Simulation summary

According to PBEsol, Pt$_3$HgO$_6$ in Cmmm, no. 65 has a Debye temperature from elastic constants of 349.8 K.
According to PBEsol, NbRuO4 in Cmmm has a Debye temperature from elastic constants of 526.2 K.